Computed values

monoclinic Cu2Mg2O3 (C2/m, no. 12) by DFT-r2SCAN -> atomic volume 12.9 A^3/atom